Within r2SCAN with spin–orbit coupling, electrons in Ba3AsN (space group C2/m) is found to have a maximum S²σ/τ at 300 K of 7.9 ×10¹⁰ W/(m K² s), a maximum S²σ/τ at 600 K of 25 ×10¹⁰ W/(m K² s) and a maximum S²σ/τ at 900 K of 47 ×10¹⁰ W/(m K² s).
MoAl5 (space group P6322) (at a temperature of 300 K) was studied in DFT-r2SCAN, where its median mean free path (MFP) of heat-conducting phonons equals 32 nm, its median group velocity of heat-carrying phonons equals 4.2 km/s and its median lifetime of heat-carrying phonons equals 7.2 ps.